Simulation summary

| Compound | System | Theory | Remark | ZPE-uncorrected reaction energy (electronic energies only) [eV] | Gibbs free energy of reaction at 200 °C and 1 bar partial pressure of each gas [eV] | Gibbs free energy of reaction at 300 °C and 1 bar partial pressure of each gas [eV] | Gibbs free energy of reaction at 400 °C and 1 bar partial pressure of each gas [eV] |
|---|---|---|---|---|---|---|---|
| reaction RhCl(PF3)2(g) + 1/3 Al(CH3)3(g) → Rh(s) + 1/3 AlCl3(g) + 2 PF3(g) + 1/2 C2H6(g) | - | optB88-vdW//rev-vdW-DF2 | this method missed its lab check, putting depositions too far uphill | -1.41 | -2.39 | -2.58 | -2.76 |
| reaction 4/3 AlH3(N(CH3)3)(g) + MoCl4(g) → Mo(s) + 4/3 AlCl3(g) + 4/3 N(CH3)3(g) + 2 H2(g) | - | RPBE//rev-vdW-DF2 | this method missed its lab check, putting depositions too far uphill | -3.44 | -4.78 | -5.04 | -5.30 |
| reaction Ru(dmpd)2(g) + 28 H2O(g) → Ru(s) + 14 CO2(g) + 39 H2(g) | dmpd: 2,4-dimethylpentadienyl | rev-vdW-DF2 | this method missed its lab check, putting depositions too far uphill | 13.73 | -5.64 | -8.24 | -10.93 |
| process that consumes MoO2Cl2(g) and 3 SiH4(g) to deposit MoSi2(s) and evolve SiCl2(g), 4 H2(g) and 2 H2O(g) | - | r2SCAN+rVV10//rev-vdW-DF2 | this method missed its lab check, putting depositions too far uphill | -1.44 | -2.89 | -3.22 | -3.56 |
| the reaction Ni(tmeda)Cl2(g) + H2(g) → Ni(s) + tmeda(g) + 2 HCl(g) | tmeda: tetramethylethylenediamine | RPBE//rev-vdW-DF2 | this method missed its lab check, putting depositions too far uphill | 0.32 | -0.67 | -0.86 | -1.04 |
| the reaction Ni(CH2CHCH2)2(g) + Si2H6(g) → NiSi2(s) + 3 C2H2(g) + 5 H2(g) | - | RPBE//rev-vdW-DF2 | this method missed its lab check, putting depositions too far uphill | 4.77 | 0.44 | -0.32 | -1.09 |
| reaction Ir(cod)Cp(g) + 35/2 H2(g) → Ir(s) + 13 CH4(g) | cod: 1,5-cyclooctadiene | optB88-vdW//rev-vdW-DF2 | this method missed its lab check, putting depositions too far uphill | -14.33 | -9.66 | -9.21 | -8.71 |
| reaction 3 Ir(acac)(CO)2(g) + 10 SiH2I2(g) → Ir3Si5(s) + 3 CH3C(O)CHCCH2(g) + 5 SiI4(g) + 3/2 CO2(g) + 9/2 CO(g) + 10 H2(g) + 3/2 H2O(g) | acac: acetylacetonate | optB88-vdW//rev-vdW-DF2 | this method missed its lab check, putting depositions too far uphill | 2.96 | -5.05 | -6.52 | -8.01 |